First-principles data

crystal  space group  method  result
matlockite PbClF  -  r2SCAN+rVV10  net spin moment 0.00 μ_B/atom
CaAl2ThO6  R32, #155  r2SCAN  average volume per atom 10.4 A^3/atom